DFT (r2SCAN) predicts that the (001) surface of Cr2Hf2C3 in C2/m (4.8 Å film) (remark: doubtful) has a work function φ of 4.1 eV.
vdW-DF3-opt1 predicts that a S dopant on an I site (S_I) (2-fold site) in a sheet of PdTeI2 (25% S) (remark: doubtful) has a work function φ of 6.2 eV.
DFT (LDA) gives a (010) film of MgZrNi2 (about 10 Å thick (on the ordered crystal's own axes)) a work function φ of 3.9 eV.
hybrid DFT (HSE06) gives a (10-10) slab of InCu3Au2 in P-62m (8.5 Å film) a work function φ of 4.9 eV.
r2SCAN+rVV10 gives a (101) slab of Th2Ge in I4/mcm (11.6 Å film) a work function φ of 3.0 eV.
DFT (LDA) gives the (11-20) surface of Ta4Al2CN in P-3m1 (4.5 Å film) a work function φ of 3.7 eV.
hybrid DFT (HSE06) predicts that a slab cut parallel to the (110) plane of Zr4N (about 11 Å thick, with Ti for the outermost Zr) (remark: doubtful) has a work function φ of 3.2 eV.
DFT (LDA) gives the (100) surface of SrPd2GaSi in P4/nmm (6.4 Å film) a work function φ of 3.8 eV.
HSEsol gives an isolated sheet of SnZrS2Te2 in Pm (3 layers) (remark: doubtful) a work function φ of 5.7 eV.
r2SCAN+SOC predicts that a (110) slab of CuAuPt4 in P4/mmm (9.8 Å film) has a work function φ of 5.5 eV.
DFT (PBEsol) gives a (100) slab of SnIn2Au4Sb in I4/mmm (8.4 Å film) (remark: doubtful) a work function φ of 4.4 eV.
DFT (r2SCAN) predicts that a (11-20) slab of Al3Ni2CoRu2 in R3m (4.1 Å film) has a work function φ of 4.8 eV.